Within PBE+D3(BJ), a sheet of TiMo3Te8 in Pm (1 layer) is found to have an E_form of -0.25 eV/atom.
Within HSE06@PBE, a substitutional Pb impurity at the Ca site (next to 2 Se and 4 Te) in Ca4Te3Se in Pm-3m, #221 (1 of 16 replaced) is found to have a calculated largest eigenvalue gap in the neighborhood of the Fermi level of 2.569 eV and a calculated HOMO-LUMO gap of 2.569 eV.